r2SCAN+rVV10 predicts that C₇H₅Br₂O₂Re (space group P2₁/m, monoclinic) has an energy separation ΔE to the next valence band of 0.00 eV.
r²SCAN gives langasite-type Ba₃Zn₃(TeO₆)(PO₄)₂ a bulk modulus B of 88 GPa.
r²SCAN predicts that Sc₅Zn₂Sn (space group I4/mcm, tetragonal) has a volume of 21.3 Å3/atom.
r2SCAN+rVV10 gives C16H17AlBrNS (space group P-1) a formation energy from the elements of -0.04 eV/atom.
r²SCAN predicts that YMg₃Pt (space group P2₁/m, monoclinic) has an imaginary part of the interband dielectric function at 0.5 eV of 92, an imaginary part of the interband dielectric function at 0.75 eV of 56, an imaginary part of the interband dielectric function at 1 eV of 43, an imaginary part of the interband dielectric function at 1.25 eV of 32, an imaginary part of the interband dielectric function at 1.5 eV of 24 and an imaginary part of the interband dielectric function at 2 eV of 17.
r²SCAN gives BaSrCa2Rh (space group P4/mmm) a magnetic moment per atom of 0.21 μ_B/atom.
r²SCAN predicts that ordered Ti₂Ga₂.₅Al₀.₅ (space group P4/m, tetragonal) has a single-crystal elastic constant C11 of 213 GPa, a single-crystal elastic constant C12 of 64.1 GPa, a single-crystal elastic constant C13 of 79.5 GPa, a single-crystal elastic constant C33 of 198 GPa, a single-crystal elastic constant C44 of 107 GPa and a single-crystal elastic constant C66 of 72.2 GPa.
r²SCAN gives Sc4ZrRh (space group C2/m) an electric field gradient Vzz at Zr of 5.46 ×10²¹ V/m², an EFG asymmetry (Zr) of 0.59, a Zr quadrupolar coupling constant CQ (absolute value) of 23.2 MHz, a highest ν_NQR(Zr) of 6.57 MHz, an electric field gradient Vzz at Rh of -9.31 ×10²¹ V/m² and an EFG asymmetry (Rh) of 0.16.
r²SCAN predicts that ordered Hf₀.₅Zr₂.₅C₂ (space group C2/m, monoclinic) has an unscreened plasma energy of the conduction electrons of 2.45 eV, a lowest principal unscreened plasma frequency of 1.74 eV, a lowest plasmon excitation energy of 19.28 eV, a quasi-static Q_LSPR (−ε1/ε2) at 633 nm of 0.04, a solar absorptance of an opaque sample of 50 % and a visible light transmittance of a 10 nm film of 38 %.
r²SCAN predicts that LaPdSi (space group P2₁/c, monoclinic) has a ⟨q_Bader⟩(La) of 1.53 e, a ⟨q_Bader⟩(Pd) of -1.02 e and a ⟨q_Bader⟩(Si) of -0.52 e.
r2SCAN+rVV10 gives Sr₄MnAs₄ (space group P4₂/nmc, tetragonal) a formation energy from the elements of -1.16 eV/atom.
r²SCAN predicts that Rh₉PdPt₂ (space group P4/mmm, tetragonal) has a formation energy from the elements of 0.02 eV/atom.